DFT results

Within ωB97M-V//r2SCAN+rVV10, the reaction Al* + F* + SiI4(g) → AlI* + SiFI3(g) at a top Al atom (originally bonded to 3 F and 3 O) on (0001) surface of fluorinated α-Al2O3, 10.2 F atoms/nm² (rebuilt surface geometry, in-plane cell area 1.37 nm²) (remark: not checked against measurements; the starting site has a lower form; the surface has many rebuilt forms, and lower ones may exist) is found to have a ΔE_uptake of the ligand of -0.38 eV. Within r2SCAN-D4//ωB97X-D3(BJ), gaseous WCl5(NHMe) (name: pentachloro(methylamido)tungsten) (remark: not checked against measurements; the ion is at best metastable) is found to have an IE_ad of 8.71 eV. Ti(SH)⁺ → Ti⁺ + SH (gas phase) was studied in ωB97M-V//ωB97X-D3(BJ) (remark: not checked against measurements; unsure, as CCSD(T) disagrees), where its dissociation energy (T = 0 K) equals 3.08 eV. Within ωB97M-V//ωB97X-D3(BJ), gaseous HfCpF2 (name: (cyclopentadienyl)difluorohafnium) is found to have a Hf 5d AO contribution to the ionized MO (vertical ionization) of 60 %, a Hf 6s AO contribution to the ionized MO (vertical ionization) of 30 %, a C 2p AO contribution to the ionized MO (vertical ionization) of 4 %, a portion of the vertically ionised orbital falling outside the shells occupied in the free atoms of 5 % and an rms radius of the orbital vacated by ionization without geometry relaxation of 1.7 Å. the reaction Ti(C6H6)2* → Ti(cyclo[CCHCHCHCHCH])(C6H6)* + H* on Al-terminated γ-TiAl(110) was studied in harmonic transition-state theory on RPBE//rev-vdW-DF2 (remark: may include the slab's own magnetism; the barrier may be too low, as DFT didn't follow the whole path), where its log10 of the reverse rate constant in s⁻¹ at 300 °C, per site at unit coverages equals 0.0 and its log10 of the reactive sticking coefficient at 300 °C equals -12.7. Within r2SCAN+rVV10, a slab model of the monoclinic Hf0.5Zr0.5O2 (110) surface (P21/c, free-standing, 5 cation layers) (Hf/Zr/Hf/Zr plane sequence, bare faces) (remark: the same calculation in HSE06 missed its lab check; the k-mesh can miss a band edge) is found to have an ionisation potential from the bulk valence band maximum at the higher-vacuum-level face of 6.26 eV and an ionization energy (IE) from the bulk VBM to the lower of the two faces' vacuum levels of 6.16 eV. a pair of neutral Al and Nb atoms in vacuum (lowest-lying electronic state obtained) was studied in scalar-relativistic r2SCAN, where its energy of the HOMO with the atoms 1.8 Å apart equals -3.89 eV, its energy of the HOMO with the atoms 2 Å apart equals -4.00 eV, its energy of the HOMO with the atoms 2.2 Å apart equals -3.81 eV and its energy of the HOMO with the atoms 2.4 Å apart equals -3.70 eV. Within binary-encounter-Bethe (BEB) theory on Hartree-Fock orbitals with an ωB97M-V threshold, gaseous TiCl2(NH2) (name: amidodichlorotitanium) (remark: not checked against measurements; Hartree-Fock's electronic state may differ from DFT's) is found to have a maximum total ionisation cross section by electron impact of 11.9 Å² and a peak position of the electron-impact ionization cross section of 74 eV. An H atom (of a hydroxyl; nearest O at 0.969 and 2.08 Å; its O has Ga at 1.97 Å (which has 4 O), In at 2.19 Å (6 O)) at interstitial H (charge -1; as a hydroxyl; nearest metals Ga at 2.4 Å, Ga at 2.5 Å, Zn at 2.5 Å, Ga at 2.8 Å and In at 2.8 Å) in InGaZnO4 quenched into the amorphous state at 3 K ps⁻¹ was studied in HSE06 on r2SCAN geometries (remark: such values missed their lab check, which had only other elements; a learned potential made the glass; the structure isn't a minimum in HSE06; metals trap two of the electrons, and in HSE06 such forms are almost never as stable as charge +1; includes a lasting rearrangement of the glass), where its ²H C_Q equals 0.284 MHz and its EFG tensor asymmetry equals 0.04. Within r2SCAN on r2SCAN+rVV10 geometries, a slab model of the monoclinic ZrO2 (-111) surface (P21/c, free-standing, 5 cation layers) (1 H2O adsorbed on each surface per 44 Å² cell) (remark: not checked against measurements) is found to have an E_rel w.r.t. monoclinic P21/c bulk and H2O(g) at 0 K of 177.0 meV per cation. an oxygen vacancy near the a-Al2O3/β-Ga2O3(-201) interface (0.8 Å into the β-Ga2O3 from interface 2, at a site bonded to 3 Ga, Fermi level at the VBM of β-Ga2O3, against O2 molecules) was studied in r²SCAN (remark: one site in one model; includes a wider rearrangement of the stack; not checked against measurements), where its formation energy of the defect with charge q = +2 equals 0.35 eV. the aqueous cleavage of the Si-H bond of Si(OSiH3)2(SiH3)-H (a cluster model of silicon's native oxide) by F⁻ (3 further explicit waters, etchant at 1 mol/L, associative path) was studied in ωB97M-V/C-PCM//B3LYP-D4 (remark: this method missed its lab check; the change with temperature is unreliable), where its log10 of the Eyring rate constant per bond (s⁻¹) at 80 °C and 1 M etchant equals 0.3.